- substitutional Cu on the Sc site at the Σ5 (310)[001] symmetric tilt grain boundary in L1₂-ordered Al₃Sc, areal solute density 1/1.06 nm⁻²: DFT (r2SCAN) (remark: not checked against measurements) Rice-Wang embrittlement energy per solute atom, signed negative for embrittlers and positive for cohesion enhancers, solute at its lowest-energy site on either fracture surface -0.49 eV, Δ(2γ_int), solute at its most stable site on either fracture surface -0.07 J/m^2, E_seg^FS (substitutional in bulk Al₃Sc → lowest-energy site on either fracture surface, negative = bound) -1.50 eV
- B at the Mo(110)/Si-terminated 3C-SiC(111) coincidence interface, one solute atom per 0.84 nm², with SiC strained 2.3% and 0.2% to fit a 6:5 surface-cell match at 19.5° rotation: DFT (PBEsol) (remark: the same calculation in r2SCAN missed its lab check; an idealized interface, with no sites tried inside the SiC; includes a transfer of charge that parted faces wouldn't have) solute-induced change in the work of separation per solute atom in the Rice-Wang model, solute on the SiC side after fracture (negative = embrittling) -0.46 eV
- Cl substituting for Si at the metastable form of the coincidence interface of C54 TiSi2(001) with N-terminated wurtzite AlN(000-1), one solute atom per 0.79 nm², matched at 4:9 surface cells, rotated by 0.1°, AlN strained by 2.5% and 1.9%, with a the shortest axis and c the longest: DFT (PBEsol) (remark: the same calculation in r2SCAN missed its lab check; an idealized interface, with no sites tried inside the AlN; the clean interface may be only metastable; the conductor would break within itself first) solute-induced change in the work of separation per solute atom in the Rice-Wang model, solute on the TiSi₂ side after fracture (negative = embrittling) -1.79 eV
- Cu impurity at the (202̄1) symmetric tilt boundary with [12̄10] tilt axis in hexagonal close-packed Ru, areal solute density 1/0.72 nm⁻²: DFT (r2SCAN) (remark: only its sign was checked against measurements; the host has moments that may be an artifact) Rice-Wang embrittlement energy per solute atom, signed negative for embrittlers and positive for cohesion enhancers, solute not redistributed after cleavage -0.56 eV, segregation-induced change in ideal work of fracture per unit area, solute staying at its as-cleaved site -0.13 J/m^2
- B-doped Rh(111)/bcc Ta(110) coincidence interface, solute coverage 1 atom per 0.75 nm², 6:5 coincidence cell, 19.5° rotation, Ta strained -0.4% and -2.4%: DFT (PBEsol) (remark: the same calculation in r2SCAN missed its lab check; an idealized interface, with no sites tried inside the Ta; the conductor would break within itself first) Rice-Wang strengthening energy per solute atom (positive = strengthening, negative = embrittling), solute remaining on the Rh surface -0.04 eV
- N-doped Ru(0001)/bcc Ta(110) coincidence interface, solute coverage 1 atom per 0.76 nm², 6:5 coincidence cell, 19.5° rotation, Ta strained 0.2% and -1.8%: DFT (PBEsol) (remark: the same calculation in r2SCAN missed its lab check; an idealized interface, with no sites tried inside the Ta; the conductor would break within itself first) Rice-Wang strengthening energy per solute atom (positive = strengthening, negative = embrittling), solute remaining on the Ru surface 0.60 eV
- substitutional P on the Si site at the Si-terminated CoSi₂(111)/Ru(0001) coincidence interface, solute coverage 1 atom per 0.86 nm², 7:13 coincidence cell, 5.2° rotation, Ru strained 2% and 2%: RPBE (remark: the same calculation in r2SCAN missed its lab check; an idealized interface, with no sites tried inside the Ru; the conductor would break within itself first) solute-induced change in the work of separation per solute atom in the Rice-Wang model, solute on the CoSi₂ side after fracture (negative = embrittling) -0.44 eV
- Si segregant at the Ti-terminated Mo(110)/TiN(111) coincidence interface, one solute atom per 0.98 nm², with TiN strained 0.2% and -2.7% to fit a 14:13 surface-cell match at 0.8° rotation: RPBE (remark: the same calculation in r2SCAN missed its lab check; an idealized interface, with no sites tried inside the TiN) Rice-Wang strengthening energy per solute atom (positive = strengthening, negative = embrittling), solute remaining on the Mo surface -0.66 eV
- substitutional P on the Co sublattice at the Σ5 (310)/[001] STGB in fluorite CoSi₂, areal solute density 1/0.89 nm⁻²: DFT (PBEsol) (remark: not checked against measurements; the fracture surfaces are metastable) Rice-Wang embrittlement energy per solute atom, signed negative for embrittlers and positive for cohesion enhancers, solute at its lowest-energy site on either fracture surface -2.25 eV
- Hg at the Σ7 (321)[-111] symmetric tilt grain boundary in fcc Al, one solute atom per 1.19 nm²: RPBE (remark: only its sign in r2SCAN was checked against measurements) Rice-Wang embrittlement energy per solute atom, signed negative for embrittlers and positive for cohesion enhancers, solute not redistributed after cleavage -0.73 eV
- aluminum substituted for molybdenum at the (112)[11̄0] symmetrical tilt grain boundary in C11b-structured MoSi₂, areal solute density 1/0.82 nm⁻²: RPBE (remark: not checked against measurements) Rice-Wang embrittlement energy per solute atom, signed negative for embrittlers and positive for cohesion enhancers, solute at its lowest-energy site on either fracture surface -1.76 eV
- substitutional Co on the Ru site at the Σ3 (111)[11̄0] symmetric tilt grain boundary of CsCl-type RuAl, areal solute density 1/0.62 nm⁻²: DFT (r2SCAN) (remark: not checked against measurements; the fracture surfaces are metastable) Rice-Wang embrittlement energy per solute atom, signed negative for embrittlers and positive for cohesion enhancers, solute at its lowest-energy site on either fracture surface -0.79 eV, Δ(2γ_int), solute at its most stable site on either fracture surface -0.21 J/m^2, E_seg^FS (substitutional in bulk RuAl → lowest-energy site on either fracture surface, negative = bound) -0.94 eV
- Ti substituted for Al at the (211) twin boundary of θ-phase CuAl₂, areal solute density 1/0.74 nm⁻²: DFT (PBEsol) (remark: not checked against measurements) Rice-Wang embrittlement energy per solute atom, signed negative for embrittlers and positive for cohesion enhancers, solute not redistributed after cleavage 1.17 eV
- Sb_Si at the (211) twin boundary in C11b WSi₂, areal solute density 1/0.85 nm⁻²: RPBE (remark: not checked against measurements) Rice-Wang embrittlement energy per solute atom, signed negative for embrittlers and positive for cohesion enhancers, solute not redistributed after cleavage -1.32 eV
- As replacing Si at the (110) twin boundary in NiSi with the MnP structure, areal solute density 1/0.68 nm⁻²: DFT (r2SCAN) (remark: not checked against measurements; the fracture surfaces are metastable) Rice-Wang embrittlement energy per solute atom, signed negative for embrittlers and positive for cohesion enhancers, solute not redistributed after cleavage -0.65 eV, segregation-induced change in ideal work of fracture per unit area, solute staying at its as-cleaved site -0.15 J/m^2, free-surface segregation energy ΔE_seg^FS in NiSi, relative to the solute on a substitutional bulk site, with the solute where cleavage leaves it (negative = segregation favored) -0.81 eV
- N at the Rh(111)/TiN(111) coincidence interface with Ti-terminated TiN, one solute atom per 1.00 nm², with TiN strained -0.4% and -0.4% to fit a 16:13 surface-cell match at 13.9° rotation: DFT (PBEsol) (remark: the same calculation in r2SCAN missed its lab check; an idealized interface, with no sites tried inside the TiN; the conductor would break within itself first) solute-induced change in the work of separation per solute atom in the Rice-Wang model, solute on the TiN side after fracture (negative = embrittling) -2.13 eV